{"formula": "Pt2Sn4Ta2PSe15", "sg": "P3m1", "case": "dopants on mutually distant sites", "xc": "r2SCAN meta-GGA", "electronic DOS in a window of about ±0.4 eV centered on the Fermi energy [states/eV per atom]": 0.296}